Calculated properties

Formula, Space group, System, Method, Remark, Result
MgHgO2, R-3m, "Ca substituting for Mg, 1 in 13", LDA, doubtful: it includes the strain energy of another functional's geometry, substitution energy -0.56 eV
CaSc2O4, Cmcm, "In substituting for Ca, 1 in 6", r²SCAN, -, lattice constant a 3.096 Å; lattice constant b 10.26 Å; lattice constant c 10.35 Å; mean distance from the doped site to its 6 nearest neighbours 2.281 Å; change in volume per atom -0.799 %
Mo3Ru, Pm-3n, "neutral Mo vacancy, 32-atom cell, Ru-rich", GGA-PBEsol, -, defect formation energy 2.61 eV
vacancy-ordered double perovskite Rb₂PdBr₆, -, "(110) facet, 7.3 Å thick", HSE06, -, ionization potential 7.22 eV
Cs3KCl4, Cmmm, "neutral K vacancy, 32-atom cell", TM, -, net spin moment of the cell 0.985 μB; largest spin moment on one atom 0.084 μB
InSnBi, F4̄3m, -, LDA, doubtful, density of states within about 0.4 eV of the Fermi level 0.280 states/eV per atom
La₂Pt₃AgSn₄, P4̄m2, "Ge incorporated on the Sn sublattice (site 2 of 3), 1 of 16 replaced", GGA-PBEsol, -, density of states within about 0.4 eV of the Fermi level 0.463 states/eV per atom
NbMoSe₄, C2/m, -, HSE06+D3(BJ), doubtful: it includes the strain energy of another functional's geometry, energy of formation -0.82 eV per atom